Simulation summary

Compound  Space group  Case  Method  Remark  E_strain at shear strain γ = 14% [meV per atom]  E_strain at shear strain γ = 17.5% [meV per atom]  E_strain at shear strain γ = 21% [meV per atom]  E_strain at shear strain γ = 24.5% [meV per atom]  E_strain at shear strain γ = 28% [meV per atom]  E_strain at shear strain γ = 31.5% [meV per atom]
cobalt disilicide  Fm-3m, cubic  cubic fluorite, shear plane (111), shear direction [-1-12], all other σ_ij = 0  r2SCAN  past the first instability in r2SCAN  38.4  57.4  80.6  110.1  147.2  191.6